Compound & Space group & Method & Result \\
\hline
C$_{16}$H$_{30}$Cl$_{4}$N$_{4}$O$_{2}$U & P$\bar{1}$ & r²SCAN+rVV10 shifted to the HSE06 gap & energy at which direct absorption first reaches 1 per micrometre 4.16 eV; calculated absorption onset relative to the band gap 0.22 eV; energy at which direct absorption first reaches 10 per micrometre 4.57 eV; direct-transition absorption coefficient α(589 nm) 0.00 per μm; ideal solar cell efficiency η (thickness L = 0.5 μm, direct absorption) 0.0 % \\
AcH$_{6}$NaRu & P3m1, #156 & r²SCAN shifted to the HSE06 gap & long-wavelength index of refraction 2.25; ε$_{∞}$ 5.05; RI at 589 nm 2.35; Δn(λ → ∞) 0.097; optical birefringence at 589 nm 0.114; energy at which direct absorption first reaches 1 per micrometre 3.07 eV \\